compound, symmetry, case, functional, remark, result
TiN(111) with a full NH adlayer extending the nitrogen sublattice, -, "Ti atom (in F3Ti; bonded to 3 F, and to N of the surface) of the adsorbed product of the step N-H* + TiF4 → N-TiF3* + HF, surface concentration Γ = 1.08 nm⁻²", r²SCAN ΔSCF on r²SCAN+rVV10 geometries, not checked against measurements; an idealized termination; the product may have lower forms; less sure for a transition metal in a compound, "work-function-corrected Ti 2p3/2 binding energy shift vs. Ti with 4 bonded F neighbours in TiF4 vapour (Φ of the adsorbate-free surface added) -8.56 eV; initial-state Ti 2p3/2 binding energy shift (vs. Ti bound to 4 F in gaseous TiF4, work function of the adsorbate-free surface added) -3.35 eV; final-state (FS) term of the Ti 2p3/2 CLS (ref. Ti bound to 4 F in TiF4 gas, adsorbate-free surface WF added) -5.21 eV"
gaseous RhCp(NCMe), -, name: (acetonitrile)(cyclopentadienyl)rhodium, ωB97M-V without VV10//ωB97X-D3(BJ), -, net dipole moment 2.72 D
"indium gallium oxide (amorphous, 1 In per 5 Ga)", -, "O atom (of a hydroxyl; neighbours Ga at 1.97 Å (which has 5 O), Ga at 2.10 Å (5 O), Ga at 2.23 Å (5 O); H at 0.964 Å; 0.96 Å from the defect) at interstitial H (charge -1; as a hydroxyl; nearest metals Ga at 2.6 Å, Ga at 2.6 Å, Ga at 2.7 Å, Ga at 2.8 Å and Ga at 3.0 Å)", HSE06 on r²SCAN geometries, "such values missed their lab check; a learned potential made the glass; metals trap two of the electrons, and in HSE06 such forms are almost never as stable as charge +1; includes a lasting rearrangement of the glass", ¹⁷O QCC (C_Q) -7.07 MHz; electric field gradient asymmetry parameter 0.53
"SiH2I2 on unpassivated, bare Pt(111)", -, "coverage 0.94 per nm², reacted: split into SiH (on Pt), H (on Pt) and 2 × I (on Pt), 1 Si-H and 2 I-Si bonds opened", r²SCAN+rVV10, -, change in nonlocal dispersion energy on adsorption -0.84 eV
zinc-blende SiGe, -, "defect pair of a phosphorus-for-germanium substitution and oxygen at an interstitial site, an ordered alloy, charge 0, spin 1/2, about Cs symmetry, nucleus: Ge with 4 Si at 2.40 to 2.41 Å, 7.86 Å from the atom with the most spin, mean of 4 alike", DD-PBE0 on HSE06 geometries, "this charge is never the stable one; probably depends on the cell's size; sensitive to the k-mesh; rough, as it's sensitive to the k-mesh; the isotropic part lacks core polarization", a_iso(⁷³Ge) -13.0 MHz; ⁷³Ge anisotropic hf coupling A_aniso (A∥ = A_iso + 2A_aniso) -0.21 MHz
"θ-TaN(0001), with a full layer of NH in the places of the next N", -, "Mo atom (in ClMoO2; bonded to 2 O and Cl, and to N of the surface) of the adsorbed product of the step N-H* + MoO2Cl2 → N-MoO2Cl* + HCl, coverage 1.12 per nm²", r²SCAN ΔSCF on r²SCAN+rVV10 geometries, "not checked against measurements; an idealized termination; the program warned about the relaxation's electronic state; the slab is probably too thin, so it may be 0.4 eV off; the product may have lower forms; less sure for a transition metal in a compound", "vacuum-referenced Mo 3d5/2 binding-energy shift (work function of the adsorbate-free surface added) vs. gas-phase MoO2Cl2 (Mo bonded to 2 O and 2 Cl) -6.34 eV; Mo 3d5/2 initial-state CLS (vs. Mo bonded to 2 O and 2 Cl in gas-phase MoO2Cl2, adsorbate-free surface work function added) -3.07 eV; final-state (screening) part of the Mo 3d5/2 shift (relative to Mo bonded to 2 O and 2 Cl in gaseous MoO2Cl2, after adding the adsorbate-free surface's work function) -3.27 eV"
rock-salt lead selenide, -, silver at an interstitial site, r²SCAN+rVV10 with HSE06 band edges + a hydrogenic model with r²SCAN's band mass, "a lower state may be missing; spin-orbit coupling matters here, and is left out; less sure for a partly filled d or f shell; this method missed its lab check", (+/0) level relative to the valence band maximum 0.72 eV; donor ionization energy (+/0) 0.00 eV
InAl3As4, P-43m, "boron at an interstitial site, atomically ordered alloy", r²SCAN with HSE06 band edges, a charge may not be stable; a lower state may be missing; a further charge may be stable, max. stable charge state q 3 e
cubic Sc2O3, Ia-3, "Ru on Sc's site, on the 8a site with 6 O neighbours at a mean 2.12 Å, in the growth that favours it most, with chemical potentials relative to the elements of 0 eV for Ru and -6.96 eV for Sc", r²SCAN with HSE06 band edges, not checked against measurements, formation energy E_f of the defect with charge -4 for a Fermi level at the top of the valence band 20.68 eV; formation energy (E_F = E_g/2) 0.72 eV
wurtzite gallium nitride, P63mc, "defect pair of a boron-for-gallium substitution and a magnesium-for-gallium substitution, charge 0, spin 1/2, about C1 symmetry, nucleus: Ga with 4 N at 1.93 to 1.96 Å, 3.5 Å from the atom with the most spin", DD-PBE0 on HSE06 geometries, -, ⁶⁹Ga nuclear quadrupole coupling eQV_zz/h 3.82 MHz; site spin magnetisation (Voronoi-cell integration) -0.002 electrons
the gas-phase abstraction MoH2Cp2 + F → MoHCp2 + HF, -, -, r²SCAN-D4//ωB97X-D3(BJ), the same calculation in ωB97M-V missed its lab check on activation energies, doublet TS enthalpy relative to isolated reactants (T = 298 K) -214.3 kJ/mol
gaseous Mn2(C4H14NSi2)4 in the saturated vapor over solid Mn2(C4H14NSi2)4 (C4H14NSi2 has SMILES C[SiH](C)[N-][SiH](C)C), -, "molecular solid crystallizing in P-1, primitive cell containing 1 formula unit", rev-vdW-DF2, "this method missed its lab check on differences between like compounds; melting and decomposition are ignored; this method overstates metal-organics' vapor pressures, on average over tenfold; the crystal's bond lengths may be wrong, to judge by measurements; a very soft mode may overstate the entropy and pressure; this functional's sublimation energies depend on the pseudopotentials", mole fraction in the saturated vapor at a total pressure of 1 Torr 0.81
surface reaction H2O_ads → OH_ads + H_ads on Rh(111) with 3.0 × 10¹⁴ cm⁻² of preadsorbed PF3, -, surface cell area 1.01 nm², optB88-vdW//rev-vdW-DF2, not checked against measurements, "energy change of the surface reaction, each species adsorbed on its own 0.10 eV"
short-circuited WSi2(110)/wurtzite Al0.86Sc0.14N(0001)/WSi2(110) capacitor, -, "8 cation planes thick, ordered alloy with zigzag chains of the rarer cation, tetragonal WSi2 strained to fit the film, abrupt single-domain model, at the interface that the polarization points away from", r²SCAN+rVV10, not checked against measurements; the electrode is strained by up to 7.7%; an electrode reconstructed, "height of the first electrode layer above the film's outermost cations 2.64 Å; first-layer buckling of the electrode 1.18 Å; Bader charge summed over the near half of the electrode, per interface area 4.83 e/nm²; mean QTAIM charge of the outermost N atoms in the film -2.23 e; z(outermost N) − z(outermost cations) in the film (z pointing outward) 0.76 Å"
"SiH(NMe2)3 adsorbed on hydroxylated bixbyite In2O3(111), with 3.4 bridging OH per nm²", -, "adsorbed without dissociation, 0.56/nm²", r²SCAN+rVV10, "not checked against measurements; at best metastable, as a reacted form is lower in r2SCAN+rVV10", adsorption energy E_ads (negative = exothermic) -1.22 eV
4H-silicon carbide, -, "niobium-for-silicon substitution, 4H polytype, charge 0, spin 1/2, on the quasi-cubic site of Si, about C1 symmetry, nucleus: Si with 4 C at 1.86 to 1.91 Å, 3.03 Å from the atom with the most spin", HSE06, not fully relaxed; the isotropic part lacks core polarization, smallest-magnitude principal value of the ²⁹Si hyperfine tensor -56.2 MHz; ²⁹Si principal hyperfine coupling constant (intermediate in magnitude) -56.9 MHz; ²⁹Si principal hyperfine coupling constant of largest magnitude -61.8 MHz